Calculated properties

HgIn (R-3m), -1.2% biaxial strain in the (0001) plane by r2SCAN+SOC → density of states within about 0.2 eV of the Fermi level 0.401 states/eV per atom, mean Fermi velocity 12.88 10⁵ m/s, mean in-plane stress, positive in tension -0.566 GPa
C3Ta2V (Immm), -1.5% (100) biaxial strain by LDA → density of states within about 0.2 eV of the Fermi level 0.408 states/eV per atom, mean in-plane stress, positive in tension -11.39 GPa
Al3CuNiPt (P4mm) by PBEsol → density of states within about 0.2 eV of the Fermi level 0.297 states/eV per atom
fluorite-type CoSi2 (Fm-3m), -1.6% biaxial strain in the (001) plane by PBE → density of states within about 0.2 eV of the Fermi level 0.336 states/eV per atom, mean Fermi velocity 7.487 10⁵ m/s
CuInPt2 (P4/mmm), +2% strain applied along the [100] axis by PBE → density of states within about 0.2 eV of the Fermi level 0.270 states/eV per atom, energy relative to the unstrained cell 2.159 meV/atom, uniaxial stress, positive in tension 2.380 GPa
L12 AlPt3 by RPBE+SOC → density of states within about 0.2 eV of the Fermi level 0.656 states/eV per atom, mean Fermi velocity 3.466 10⁵ m/s
γ-titanium aluminide by LDA → density of states within about 0.2 eV of the Fermi level 0.894 states/eV per atom, mean Fermi velocity 3.748 10⁵ m/s
CSi7 (P-43m) by TPSS → density of states within about 0.2 eV of the Fermi level 0.053 states/eV per atom